| Crystal | Case | Theory | Remark | Result |
|---|---|---|---|---|
| reduced-density amorphous InGaZnO4 (ρ = 4.75 g cm⁻³) | O atom (bonded to 1 In and 2 Ga; 3.39 Å from the defect) at an O vacancy (charge +2; the missing O was bonded to 3 In and 1 Ga; nearest metals In at 2.0 Å, In at 2.2 Å, Ga at 2.4 Å, In at 2.8 Å and Zn at 3.6 Å) | HSE06 on r2SCAN geometries | such values missed their lab check; a learned potential made the glass; includes a lasting rearrangement of the glass | C_Q (e²qQ/h) of ¹⁷O 5.31 MHz |
| amorphous oxide with a metal composition of In:Ga:Zn = 2:3:1 | O atom (bonded to 1 In and 2 Ga; 3.09 Å from the defect) at interstitial H (charge +1; as a hydroxyl; nearest metals Ga at 2.5 Å, In at 2.6 Å, Ga at 2.7 Å, In at 2.9 Å and Ga at 2.9 Å) | LAK on r2SCAN geometries | such values missed their lab check; a learned potential made the glass | C_Q (e²qQ/h) of ¹⁷O 5.24 MHz |
| amorphous oxide with a metal composition of In:Ga:Zn = 2:1:3 | O atom (neighbours Ga at 1.85 Å (which has 4 O), In at 2.03 Å (4 O), In at 2.18 Å (5 O); 2.21 Å from the defect) at an O vacancy (charge +2; the missing O was bonded to 3 In and 1 Ga; nearest metals In at 2.2 Å, In at 2.3 Å, In at 2.5 Å, Ga at 2.6 Å and Ga at 3.1 Å) | LAK on r2SCAN geometries | such values missed their lab check; a learned potential made the glass | C_Q (e²qQ/h) of ¹⁷O 5.82 MHz; asymmetry parameter η of the electric field gradient tensor 0.38 |
| amorphous oxide with a metal composition of In:Ga:Zn = 3:1:1 | O atom (bonded to 2 In and 1 Ga; 3.71 Å from the defect) at an O vacancy (charge 0; the missing O was bonded to 2 In and 1 Ga; nearest metals In at 1.6 Å, Ga at 1.7 Å, In at 2.2 Å, In at 3.1 Å and Zn at 3.5 Å) | r²SCAN | such values missed their lab check; a learned potential made the glass | C_Q (e²qQ/h) of ¹⁷O 5.04 MHz; asymmetry parameter η of the electric field gradient tensor 0.62 |
| amorphous Ga-Zn oxide (Ga:Zn = 5:1) | O atom (bonded to 3 Ga; 2.38 Å from the defect) at interstitial H (charge -1; as H on metal; nearest metals Ga at 1.6 Å, Ga at 1.7 Å, Ga at 2.8 Å, Ga at 3.0 Å and Ga at 3.1 Å) | r²SCAN | such values missed their lab check; a learned potential made the glass; usually not the lowest form at this charge | C_Q (e²qQ/h) of ¹⁷O 5.02 MHz; asymmetry parameter η of the electric field gradient tensor 0.43 |
| non-crystalline In-Zn oxide of metal composition In:Zn = 1:5 | O atom (bonded to 1 In and 3 Zn; 3.41 Å from the defect) at interstitial H (charge +1; as a hydroxyl; nearest metals Zn at 2.4 Å, Zn at 2.6 Å, Zn at 2.6 Å, Zn at 2.8 Å and Zn at 2.9 Å) | r²SCAN | such values missed their lab check; a learned potential made the glass; includes a lasting rearrangement of the glass | C_Q (e²qQ/h) of ¹⁷O 1.92 MHz; asymmetry parameter η of the electric field gradient tensor 0.73 |
| non-crystalline Ga-Zn oxide of metal composition Ga:Zn = 2:1 | O atom (of a hydroxyl; neighbours Ga at 1.86 Å (which has 5 O), Ga at 1.93 Å (5 O); H at 0.994 Å; 0.99 Å from the defect) at interstitial H (charge -1; as a hydroxyl; nearest metals Ga at 2.4 Å, Ga at 2.4 Å, Ga at 2.7 Å, Zn at 2.8 Å and Ga at 3.1 Å) | HSE06 on r2SCAN geometries | such values missed their lab check; a learned potential made the glass; metals trap two of the electrons; includes a lasting rearrangement of the glass | C_Q (e²qQ/h) of ¹⁷O 6.08 MHz; asymmetry parameter η of the electric field gradient tensor 0.73 |
| non-crystalline In-Zn oxide of metal composition In:Zn = 1:3 | O atom (bonded to 2 In and 2 Zn; 3.00 Å from the defect) at an O vacancy holding one H (charge +1; as H on metal; the missing O was bonded to 1 In and 3 Zn; nearest metals Zn at 2.0 Å, Zn at 2.1 Å, In at 2.4 Å, Zn at 2.8 Å and Zn at 3.4 Å) | r²SCAN | such values missed their lab check; a learned potential made the glass | C_Q (e²qQ/h) of ¹⁷O 1.39 MHz; asymmetry parameter η of the electric field gradient tensor 0.58 |
| non-crystalline In-Ga oxide of metal composition In:Ga = 1:1 | O atom (bonded to 3 In; 3.30 Å from the defect) at an O vacancy (charge +2; the missing O was bonded to 2 In and 1 Ga; nearest metals In at 2.3 Å, In at 2.4 Å, Ga at 3.3 Å, In at 3.4 Å and In at 3.6 Å) | HSE06 on r2SCAN geometries | such values missed their lab check; a learned potential made the glass | C_Q (e²qQ/h) of ¹⁷O 5.99 MHz |
| non-crystalline In-Zn oxide of metal composition In:Zn = 2:1 | O atom (bonded to 3 In; 2.80 Å from the defect) at an O vacancy with one H 2.7 Å away (charge -1; as H on metal; the missing O was bonded to 3 In and 1 Zn; the metals nearest to the vacant site are In at 1.5 Å, In at 2.1 Å, Zn at 2.2 Å, In at 2.4 Å and In at 3.7 Å) | r²SCAN | such values missed their lab check; a learned potential made the glass; it may ionize in a larger cell; metals trap two of the electrons, and in HSE06 such forms are almost never as stable as charge +1 | C_Q (e²qQ/h) of ¹⁷O 3.99 MHz; asymmetry parameter η of the electric field gradient tensor 0.36 |
| amorphous Ga2O3 | O atom (bonded to 3 Ga; 2.63 Å from the defect) at an O vacancy with one H 3.0 Å away (charge -1; as H on metal; the missing O was bonded to 3 Ga; the metals nearest to the vacant site are Ga at 1.0 Å, Ga at 1.8 Å, Ga at 2.5 Å, Ga at 3.0 Å and Ga at 3.2 Å) | r²SCAN | such values missed their lab check; a learned potential made the glass; metals trap two of the electrons; includes a lasting rearrangement of the glass | C_Q (e²qQ/h) of ¹⁷O 5.83 MHz; asymmetry parameter η of the electric field gradient tensor 0.49 |
| amorphous In-Ga-Zn oxide (In:Ga:Zn = 2:1:2) | O atom (bonded to 3 In and 1 Ga; 2.68 Å from the defect) at an O vacancy holding one H (charge +1; as H on metal; the missing O was bonded to 2 In and 1 Ga; nearest metals In at 2.0 Å, Ga at 2.0 Å, In at 2.1 Å, Ga at 3.2 Å and Zn at 3.6 Å) | LAK on r2SCAN geometries | such values missed their lab check; a learned potential made the glass; includes a lasting rearrangement of the glass | C_Q (e²qQ/h) of ¹⁷O 2.29 MHz |